monoclinic Na3UTe4 (space group P2/c, No. 13) by r²SCAN+rVV10 → energy above the ground-state hull 21 meV atom⁻¹, E_coh 3.46 eV per atom, crystallographic density Dx 5.37 g/cm^3, formation energy per atom including spin-orbit coupling -1.048 eV per atom